[r2SCAN meta-GGA] CaAlPO (space group Pmc21): hole mass (along c) = 0.55 m_e, hole mass (along a) = 2.4 m_e, hole mass (along b) = 3.0 m_e
[r²SCAN + spin-orbit coupling] K3Ag(SO4)2 (space group P-3m1): r2SCAN gap with the coupling = 4.17 eV
[r2SCAN meta-GGA] Mn₁₂Ge₄N₃ (space group P4/m): nearest neighbours (Mn–N) = 2.00 Å, nearest neighbours (Mn–Ge) = 2.65 Å
[r²SCAN+rVV10 shifted to the HSE06 gap] Tl₃UGe₂Se₆ (space group C2/m): refractive index at 589 nm (nearly perpendicular to the ab plane) = 3.97, refractive index at 589 nm (along b) = 4.11, refractive index at 589 nm (at 9° from a) = 4.28